r²SCAN+D3(BJ) predicts that cubic xenon (Xe) [Im-3m] has a volume per atom of 63.0 A^3/atom. HSE predicts that orthorhombic strontium molybdate(IV) (+1.5% axial strain in the [001] direction) (remark: doubtful) has a calculated energy band gap of 0.00 eV.